crystal  symmetry  system  method  remark  result
ZnS  #216  Hg_Zn at the ISF on the (111) plane, charge state 0  HSE06 on r2SCAN geometries  not checked against measurements  segregation energy (on the site nearest the fault plane, negative if bound) -0.003 eV; segregation energy (on the lowest site near the fault, negative if bound) -0.008 eV
ZrN  #225  Cr dopant at an Zr lattice site, cation-plane coherent TB on (111),  PBEsol on r2SCAN geometries  not checked against measurements  segregation energy (on the site nearest the fault plane, negative if bound) 0.369 eV; segregation energy (on the lowest site near the fault, negative if bound) -0.021 eV
Pt  #225  arsenic on a platinum site at a coherent twin boundary (CTB) on (111)  DFT (r2SCAN)  not checked against measurements  segregation energy (on the site nearest the fault plane, negative if bound) -0.095 eV
GaSb  F-43m  O on Sb's site at the antiphase boundary on (110), charge +1  PBEsol on rescaled r2SCAN geometries (VASP)  not checked against measurements; the charge may not stay on the guest; may be too low, as whole planes slid  segregation energy (on the site nearest the fault plane, negative if bound) -0.034 eV; segregation energy (on the lowest site near the fault, negative if bound) -0.064 eV
Ru  Fm-3m  Cr on Ru's site at the coherent twin boundary on (111)  PBEsol on r2SCAN geometries  not checked against measurements; the reference site may not be converged; this method finds another magnetic state  segregation energy (on the site nearest the fault plane, negative if bound) -0.213 eV; segregation energy (on the site near the fault that is lowest in r2SCAN, but not in this method, negative if bound) -0.008 eV
Re  #194  Ta substituting for Re at the I2 intrinsic stacking fault on (0001)  RPBE on r2SCAN geometries  not checked against measurements  segregation energy (on the site nearest the fault plane, negative if bound) -0.430 eV
Ag  #225  tellurium on a silver site at a coherent twin boundary (CTB) on (111)  RPBE on rescaled r2SCAN geometries (VASP)  not checked against measurements  segregation energy (on the site nearest the fault plane, negative if bound) -0.019 eV
substitutional H at the Co site 3.0 Å below the Co/Si-terminated CoSi(100) surface  -  H sitting off-center within the vacancy, E_f of the vacancy included  rev-vdW-DF2  this method missed its lab check on pure metals  segregation energy (from the like site 4.3 Å deep, negative if this site is favored) -0.14 eV
P in place of one Si atom 2.1 Å below the Sc-terminated ScSi(010) surface  -  axes c < a < b  RPBE on rescaled rev-vdW-DF2 geometries  the same calculation in rev-vdW-DF2 missed its lab check on pure metals; run without spin, though it may be magnetic; reference state: run without spin, though it may be magnetic  segregation energy (from the like site 5.4 Å deep, negative if this site is favored) 0.01 eV
Nb  #229  cobalt on a niobium site at a coherent twin boundary (CTB) on (112), with an in-plane translation away from the ideal structure  RPBE on r2SCAN geometries  not checked against measurements; this method finds another magnetic state  segregation energy (on the site nearest the fault plane, negative if bound) 0.027 eV; segregation energy (on the site near the fault that is lowest in r2SCAN, but not in this method, negative if bound) 0.067 eV
Ta in place of one Al atom in the top plane of the Al-terminated NiAl(100) surface  -  -  BEEF-vdW on rescaled rev-vdW-DF2 geometries  the same calculation in rev-vdW-DF2 missed its lab check on pure metals  segregation energy (from the like site 5.7 Å deep, negative if this site is favored) 0.04 eV
Hf  #194  Ru substituting for Hf at the I2 intrinsic stacking fault on (0001)  PBEsol on r2SCAN geometries  not checked against measurements; a lower structure may be missing  segregation energy (on the site nearest the fault plane, negative if bound) 0.048 eV; segregation energy (on the lowest site near the fault, negative if bound) -0.170 eV
Au  #225  silicon on a gold site at a coherent twin boundary (CTB) on (111)  RPBE on rescaled r2SCAN geometries (VASP)  not checked against measurements  segregation energy (on the site nearest the fault plane, negative if bound) -0.017 eV
AlIr  #221  V substituting for Ir at the (110) antiphase boundary, fault vector 1/2[1-11], slid laterally off the ideal configuration  PBEsol on r2SCAN geometries  not checked against measurements  segregation energy (on the site nearest the fault plane, negative if bound) 0.051 eV
indium replacing one silicon atom in the outermost layer of the (0001) surface of Ti5Si3 terminated by silicon and titanium  -  off-site relaxation of In  rev-vdW-DF2  this method missed its lab check on pure metals; reference state: run without spin, though it may be magnetic  segregation energy (from the like site 5.1 Å deep, negative if this site is favored) -1.16 eV
substitutional Ta at the Co site 1.9 Å below the Co/Si-terminated CoSi2(110) surface  -  off-site relaxation of Ta  rev-vdW-DF2  this method missed its lab check on pure metals; metastable, as the impurity lies lower away from the site; reference state: metastable, as the impurity lies lower away from the site  segregation energy (from the like site 3.8 Å deep, negative if this site is favored) -0.65 eV